DFT results

H segregated at the Σ5 (310)[001] symmetric tilt grain boundary in bcc Mo, 0.78 nm² per solute atom by DFT-r2SCAN (remark: this method missed its lab check) => impurity segregation energy at the preferred site with respect to an interstitial position in bulk Mo (negative = exothermic) -0.77 eV